Calculated properties

Formula & Space group & Case & Functional & Remark & Kink formation energy [meV] & Mean distance between thermal kinks (estimated at 25 °C for independent kinks) [nm] & Mean distance between thermal kinks (estimated at 200 °C for independent kinks) [nm] & Mean distance between thermal kinks (estimated at 400 °C for independent kinks) [nm] \\
\hline
iridium & Fm$\bar{3}$m, #225 & kink in a densely packed, square-faceted step of type A on the (111) facet, using the kinked (9 7 13) surface without reconstruction, kink separation 6.8 Å, terraces of width 9.1 Å & r2SCAN+rVV10 on rescaled PBEsol geometries & this method missed its lab check; not converged with the slab's thickness or the k-mesh & 259 & 3300 & 79 & 12 \\
aluminum & Fm$\bar{3}$m, #225 & kink in the close-packed type-B ledge, whose riser is a triangular microfacet, on the (111) surface, using the kinked (13 15 7) surface without reconstruction, kink separation 9.9 Å, terraces of width 8.2 Å & RPBE on rescaled PBEsol geometries & the same calculation in r2SCAN+rVV10 missed its lab check; not converged with the slab's thickness or the k-mesh & 64 & 2.0 & 0.97 & 0.71 \\